DFT results

Crystal & Space group & Theory & Result \\
\hline
NaHoF$_{4}$ & P3, trigonal & r2SCAN+rVV10 & atomic volume 11.6 Å3/atom \\
Tm$_{4}$Ag$_{7}$In$_{5}$ & P$\bar{4}$3m, cubic & PBE & mass density 9.73 g/cm^3; signed distance to the hull of all other phases (positive above) 24 meV/atom; DOS at the Fermi level 0.27 per eV per atom \\